First-principles data

crystal  system  functional  remark  segregation energy from its most stable site in bulk Mo (negative if bound) (most stable site) [eV]
Sn-decorated Σ3 (111)[1-10] STGB of BCC Mo  areal solute density 1.45 atoms/nm²  r²SCAN  this method missed its lab check  -1.13